DFT results

With PBE, we obtain for a neutral W vacancy in a sheet of WSeTe (36-atom cell) (remark: doubtful: the moment doesn't fit the electron count, so bands are partly filled on this k-mesh) a cell spin magnetic moment of 2.454 Bohr magnetons and a largest atomic spin magnetic moment of 0.161 Bohr magnetons. Calculations on Ag substituting for Cd in CdAl2SO3 (R-3m) (1 in 4) with PBEsol (remark: doubtful: the moment doesn't fit the electron count, so bands are partly filled on this k-mesh) yield a cell spin magnetic moment of 0.693 Bohr magnetons and a largest atomic spin magnetic moment of 0.152 Bohr magnetons. Calculations on Ge substituting for Ga in GaAl2P3 (P3m1) (25% Ge) with PBE (remark: doubtful) yield a cell spin magnetic moment of 0.444 Bohr magnetons and a largest atomic spin magnetic moment of 0.051 Bohr magnetons. Calculations on the Sb_{Se} defect (site 1 of 3) in Mg₄Se₃Te (Cm) (doped with 8.33% Sb, biaxially strained by -1.5% in the (001) plane ({10-11} in parent hexagonal indices)) with PBE+D3 yield a cell spin magnetic moment of 1 Bohr magnetons and a largest atomic spin magnetic moment of 0.541 Bohr magnetons. Calculations on the Mn_{Fe} defect in Co₂FeSi (Fm3̄m) (site fraction 1/8) with PBEsol yield a cell spin magnetic moment of 42.68 Bohr magnetons and a largest atomic spin magnetic moment of 3.054 Bohr magnetons. With RPBE, we obtain for the As_{S} defect in a sheet of S₂W (x_As = 12.5%) (remark: doubtful) a cell spin magnetic moment of 0.010 Bohr magnetons and a largest atomic spin magnetic moment of 0.002 Bohr magnetons. With r2SCAN, we obtain for Bi substituting for Sn in a sheet of SnSe2 (25% Bi) (remark: doubtful) a cell spin magnetic moment of 0.125 Bohr magnetons and a largest atomic spin magnetic moment of 0.013 Bohr magnetons. With PBE+D3(BJ), we obtain for the I_{S} defect (next to 3 In) in Ga₃InS₂Se₂ (P3m1) (site fraction 1/8) (remark: doubtful: the moment doesn't fit the electron count, so bands are partly filled on this k-mesh) a cell spin magnetic moment of 0.766 Bohr magnetons and a largest atomic spin magnetic moment of 0.055 Bohr magnetons.